NbSe2 (P63/mmc), N substituting for Se (site 1 of 2), 3.12% N by r²SCAN (remark: doubtful: the cells may differ in a second way, such as a distortion that only some of them made, so their differences needn't come from the stated change) => density of states within about 0.4 eV of the Fermi level 0.543 states/eV per atom
TiRuNiAl (Pmmm) by r²SCAN => density of states within about 0.4 eV of the Fermi level 0.645 states/eV per atom
Nb3Cr (Fm-3m), Mn substituting for Cr, 1 in 8 by HSE12s => density of states within about 0.4 eV of the Fermi level 0.913 states/eV per atom
Zr$_{2}$MoGe$_{2}$ (P4/mbm, no. 127) by r2SCAN+SOC => density of states within about 0.4 eV of the Fermi level 0.345 states/eV per atom